Calculated properties

| formula | symmetry | system | method | remark | result |
|---|---|---|---|---|---|
| 4H-SiC | P63mc | O on C's site next to S on C's site, in its lowest form at each charge | r2SCAN meta-GGA | not checked against measurements | relaxation volume in charge state 0 14.9 Å3; biaxial strain coefficient of the formation energy, (001) plane, tensile strain positive, charge state q = 0 -534 meV/%; minimum ∂E_form/∂ε over orientations, uniaxial tension along [100] with lateral relaxation, charge state 0 -261 meV/%; maximum ∂E_form/∂ε over orientations, uniaxial tension along [100] with lateral relaxation, charge state 0 -127 meV/% |
| wurtzite gallium nitride | P63mc | Fe-O pair (Fe_{Ga}–O_{N}), in its lowest form at each charge | HSE06 hybrid DFT | not checked against measurements | defect relaxation volume in charge state +1 at E_F = E_VBM 1.6 Å3; relaxation volume ΔV_rel of the +1 charge state, Fermi energy at the conduction band edge 7.7 Å3; linear strain dependence of the formation energy under in-plane biaxial tension on (001), defect charge +1, Fermi level pinned at the valence band edge -67 meV/%; rate of change of the formation energy with uniaxial-stress tensile strain along [100], q = +1, Fermi energy at the valence band edge, lowest value over orientations -26 meV/%; maximum strain derivative of the defect formation energy over orientations, uniaxial tension along [100], charge state +1, Fermi level at the VBM -16 meV/% |
| hafnon (hafnium silicate) | - | P-Ti pair (P_{Si}–Ti_{Hf}), in its lowest form at each charge | r2SCAN meta-GGA | not checked against measurements | defect relaxation volume in charge state +1 at E_F = E_VBM -8.2 Å3; relaxation volume ΔV_rel of the +1 charge state, Fermi energy at the conduction band edge -4.2 Å3; linear strain dependence of the formation energy under in-plane biaxial tension on (001), defect charge +1, Fermi level pinned at the valence band edge 164 meV/%; rate of change of the formation energy with uniaxial-stress tensile strain along [100], q = +1, Fermi energy at the valence band edge, lowest value over orientations 75 meV/%; maximum strain derivative of the defect formation energy over orientations, uniaxial tension along [100], charge state +1, Fermi level at the VBM 80 meV/% |
| hafnium oxide (HfO2) | Pca21 | Sr-Sr pair (Sr_{Hf}–Sr_{Hf}), in its lowest form at each charge | DD-r²SCAN | not checked against measurements | defect relaxation volume in charge state -1 at E_F = E_VBM 27.5 Å3; relaxation volume ΔV_rel of the -1 charge state, Fermi energy at the conduction band edge 25.7 Å3 |
| tungsten disilicide (WSi2) | I4/mmm | V_Si–C complex, C next to 1 Si and 4 W | r2SCAN meta-GGA | rough, from a coarse k-mesh | relaxation volume -3.5 Å3 |
| scandium trialuminide (Al3Sc) | Pm-3m | N-vacancy pair (N_{i}–V_{Sc}) | r2SCAN meta-GGA | - | ΔV_rel, 216-site supercell -4.1 Å3; d_min(defect–Al) 1.96 Å; offset of the N atom from the centre of the vacant lattice site 1.96 Å; Bader charge on the N point-defect atom -2.70 e |
| C | Fd-3m | O on C's site next to Sn on C's site, in its lowest form at each charge | r2SCAN meta-GGA | - | defect relaxation volume in charge state -1 at E_F = E_VBM 19.8 Å3; relaxation volume ΔV_rel of the -1 charge state, Fermi energy at the conduction band edge 18.9 Å3; (dE_f/dε_∥)_min over orientations, (001) biaxial strain, tension positive, q = -1, E_F = E_VBM -1072 meV/%; max. slope of formation energy vs. (001) biaxial tensile strain across orientational variants of the defect, q = -1, E_F = VBM -861 meV/%; rate of change of the formation energy with uniaxial-stress tensile strain along [110], q = -1, Fermi energy at the valence band edge, lowest value over orientations -706 meV/%; maximum strain derivative of the defect formation energy over orientations, uniaxial tension along [110], charge state -1, Fermi level at the VBM -190 meV/% |
| zinc blende gallium arsenide | F-43m | Ga-Si pair (Ga_{As}–Si_{As}), in its lowest form at each charge | DD-r²SCAN | - | defect relaxation volume in charge state -1 at E_F = E_VBM 5.4 Å3; relaxation volume ΔV_rel of the -1 charge state, Fermi energy at the conduction band edge -12.9 Å3; (dE_f/dε_∥)_min over orientations, (001) biaxial strain, tension positive, q = -1, E_F = E_VBM -48 meV/%; max. slope of formation energy vs. (001) biaxial tensile strain across orientational variants of the defect, q = -1, E_F = VBM 10 meV/%; rate of change of the formation energy with uniaxial-stress tensile strain along [110], q = -1, Fermi energy at the valence band edge, lowest value over orientations -47 meV/%; maximum strain derivative of the defect formation energy over orientations, uniaxial tension along [110], charge state -1, Fermi level at the VBM 54 meV/% |